Formula & Space group & Theory & Result \\
\hline
orthorhombic ScVO$_{2}$Cl$_{2}$ & No. 25 & r2SCAN+U+rVV10 & effective hole mass parallel to a 2.5 m_0; hole effective mass along the b axis 7.9 m_0 \\
rhombohedral Ba$_{3}$NdInS$_{6}$ & No. 167 & r2SCAN+rVV10 & in-plane electron effective mass m*$_{ab}$ 0.82 m_0; conduction-band effective mass along c 0.38 m_0 \\
tetragonal ScGaMoO$_{6}$ & No. 102 & DFT (r2SCAN) & V$_{zz}$(Sc) 2.09 ×10²¹ V/m²; quadrupole asymmetry parameter for scandium 0.96; Sc NQCC (absolute value) 11.1 MHz; highest ν$_{NQR}$(Sc) 2.14 MHz; V$_{zz}$(Ga) 2.44 ×10²¹ V/m²; quadrupole asymmetry parameter for gallium 0.58 \\
Pd7In3 & C2/m & DFT (r2SCAN) & formation energy -0.54 eV per atom \\
monoclinic Au$_{4}$InGe & No. 12 & DFT (r2SCAN) & d$_{NN}$(Au–Ge) 2.48 Å; d$_{NN}$(Au–In) 2.77 Å \\
rhombohedral Zn$_{2}$MnNpO$_{6}$ & No. 148 & hybrid DFT (HSE06) & computed smallest direct band-gap energy E$_{g}$,dir 1.79 eV \\
hexagonal TiCrAlC & No. 186 & DFT (r2SCAN) & V$_{zz}$(C) 0.18 ×10²¹ V/m²; quadrupole asymmetry parameter for carbon 0.89 \\
rhombohedral FeIr$_{2}$Cu & No. 166 & DFT (r2SCAN) & absolute local spin moment on Fe including SOC 3.05 Bohr magnetons; absolute local spin moment on Ir including SOC 0.21 Bohr magnetons \\
GdRu2Si2 & I4/mmm & DFT (r2SCAN) & density of electronic states at ε$_{F}$ 0.46 per eV per atom \\
trigonal La$_{3}$N$_{2}$S & No. 164 & DFT (r2SCAN) & reflectivity for light of wavelength 450 nm 23 %; reflectivity for light of wavelength 550 nm 16 %; reflectivity for light of wavelength 633 nm 8 %; reflectivity for light of wavelength 650 nm 7 % \\
monoclinic K$_{3}$CuP$_{2}$S$_{7}$ & No. 14 & r2SCAN+rVV10 & hole effective mass along the b axis 6.2 m_0; valence-band hole effective mass at an angle of 9° to a 24 m_0 \\
La2PtGe & P21/m & DFT (r2SCAN) & n(Ge 4s) per atom summed over filled states 1.4; occupied Ge 4s band centre relative to E$_{F}$ -8.08 eV; n(Ge 4p) per atom summed over filled states 3.0; occupied Ge 4p band centre relative to E$_{F}$ -1.78 eV \\